Task: estimate the DFT (PBE) result for CCd₃Se (space group Pmmm).
Answer: energy of formation 0.45 eV per atom

Q: What does rev-vdW-DF2 give for MoS₃SeTa (space group P3m1) (uniaxially strained by -2% along [11̄00])?
A: The density of states within about 0.2 eV of the Fermi level is 0.432 states/eV per atom, the energy relative to the unstrained cell is 4.344 meV/atom and the uniaxial stress, positive in tension is -3.501 GPa.

Task: estimate the DFT (PBEsol) result for Al₂N₃Y (space group P2₁/m).
Answer: shear modulus (Hill average) 112.0 GPa, Young's modulus (Hill average) 269.1 GPa, Poisson's ratio (Hill average) 0.201, longitudinal speed of sound in a polycrystal 7.880 km/s and transverse speed of sound in a polycrystal 4.819 km/s

Q: What does PBE+D3(BJ) give for LiBeN (space group P21/c) (remark: doubtful: it includes the strain energy of another functional's geometry)?
A: The energy of formation is -0.91 eV per atom.